[HSE06 hybrid DFT] Pd8Te2Se in C2/m: calculated bandgap energy = 0.0 eV
[HSE06 hybrid DFT] ordered MnI₁.₅Br₀.₅ in P3m1, No. 156: calculated bandgap energy = 3.1 eV
[HSE06 hybrid DFT] YMoN3 in P21/m: calculated bandgap energy = 1.8 eV
[HSE06 hybrid DFT] C₂₈H₂₀Br₂HgN₈O₂ in P1̄, No. 2: calculated bandgap energy = 2.5 eV
[r2SCAN+rVV10] Ti3InBi5 in P6/mmm: calculated bandgap energy = 0.0 eV
[r2SCAN+U] NiCoGeO4 in Imma: calculated bandgap energy = 2.4 eV
[r2SCAN meta-GGA] BaSc(AsO4)2 in C2/m: calculated bandgap energy = 0.0 eV
[HSE06 hybrid DFT] K2PbUSe4 in P2/m: calculated bandgap energy = 2.1 eV
[HSE06 hybrid DFT] BrHHfTe in R3m, No. 160: calculated bandgap energy = 2.1 eV
[HSE06 hybrid DFT] CsF₄Rh in P1̄, No. 2: calculated bandgap energy = 4.1 eV
[HSE06 hybrid DFT] Ba₂CePaS₆ in P2₁/c, No. 14: calculated bandgap energy = 2.9 eV
[r2SCAN meta-GGA] ScTi2GaN in P4/mmm: calculated bandgap energy = 0.0 eV